First-principles data

r²SCAN+rVV10 predicts that a C atom (in C2H7NOSb; bonded to 3 H and N; C-N 1.47 Å) of the adsorbed product of the step O-Sb(NMe2)2* + H2O → O-Sb(NMe2)(OH)* + HNMe2 (earlier: Sb(NMe2)3 binds at O-H and loses NMe2 as HNMe2) on low-cristobalite SiO₂ (101) facet terminated by single silanols at 4.9/nm² (coverage 0.61 per nm²) (remark: the product may have lower forms) has a minimum C–H bond length of 1.09 Å, a max. C-H bond distance of 1.10 Å and a z − z(top heavy atom of the adsorbate-free surface) of 3.0 Å.
r²SCAN+rVV10 gives a C atom (bonded to 3 H and N; one of 4 alike) of intact adsorbed SiMe2(NMe2)2 on Si₀.₅Ge₀.₅(100)-p(2×2) (clean, asymmetric-dimer model) (coverage 0.82 per nm²) (remark: one random arrangement of the alloy; at best metastable, as a reacted form is lower) a minimum C–H bond length of 1.09 Å, a max. C-H bond distance of 1.10 Å, an interatomic distance between bonded C and N atoms of 1.45 Å and a z − z(top heavy atom of the adsorbate-free surface) of 5.1 Å.
r²SCAN+rVV10 predicts that a C atom (in C6H18N3Zr; bonded to 3 H and N; one of 6 alike) of the adsorbed product of the step O-H* + Zr(NMe2)4 → O-Zr(NMe2)3* + HNMe2 on chlorinated alpha-Al₂O₃ (0001) with 5.1 terminal Cl per nm² plus 5.1 bridging OH per nm² (coverage 0.73 per nm²) (remark: the product may have lower forms) has a minimum C–H bond length of 1.09 Å, a max. C-H bond distance of 1.10 Å, an interatomic distance between bonded C and N atoms of 1.45 Å and a z − z(top heavy atom of the adsorbate-free surface) of 2.3 Å.
r²SCAN+rVV10 gives a C atom (in C3H7O; bonded to 3 H and C; one of 2 alike) of the adsorbed product of the step Ti(OiPr)4 → Ti(OiPr)3* + OiPr* on clean wurtzite ZnO(101̄0) (coverage 0.75 per nm²) (remark: the product may have lower forms) a minimum C–H bond length of 1.09 Å, a max. C-H bond distance of 1.10 Å, a d_C-C of 1.52 Å and a z − z(top heavy atom of the adsorbate-free surface) of 3.1 Å.